{"compound": "WMo3Se4S2Te2", "space_group": "Pm, no. 6", "method": "PBE+D3(BJ)", "average distance from Se to its 3 nearest neighbors [angstrom]": 2.535, "average distance from S to its 3 nearest neighbors [angstrom]": 2.408}